DFT results

With r2SCAN on r2SCAN+rVV10 geometries, we obtain for a surface O atom (bonded to H and Hf, and to Zr of the adsorbate; donating an H bond to O; level with the adsorbate-free surface's top heavy atom) beside intact adsorbed Zr(NMe2)4 on am-HfO₂ with a surface OH concentration of 6.7 per nm² (adsorption density 0.84 nm⁻²) (remark: one small patch, and a learned potential made the glass; at best metastable, as a reacted form is lower; a bond of the surface opens) an initial-state Bader charge of O (no core hole) of -1.35 e and a Bader charge of O with the core hole (hole charge included) of -0.82 e.
With r2SCAN on r2SCAN+rVV10 geometries, we obtain for an O atom (in a molecule with no bond to the surface; bonded to P; accepting 2 H bonds from O) of intact adsorbed BuPO3H2 on (101)-oriented α-cristobalite SiO₂ with a single-silanol surface concentration of 4.9 × 10¹⁴ cm⁻² (adsorption density 0.61 nm⁻²) an initial-state Bader charge of O (no core hole) of -1.49 e, a Bader charge of O with the core hole (hole charge included) of -0.84 e and a ΔN_Bader of the adsorbate (core-hole state minus ground state, overestimates charge transfer) of 0.11.
Calculations on a surface O atom (bonded to H and Al, and to Ge of the adsorbate; donating an H bond to O; 0.2 Å above the adsorbate-free surface's top heavy atom) beside intact adsorbed GeF4 on hydroxylated α-Al₂O₃(0001) slab carrying 15.3 bridging OH groups per square nanometer of surface (adsorption density 0.73 nm⁻²) with r2SCAN on r2SCAN+rVV10 geometries yield an initial-state Bader charge of O (no core hole) of -1.42 e and a Bader charge of O with the core hole (hole charge included) of -0.88 e.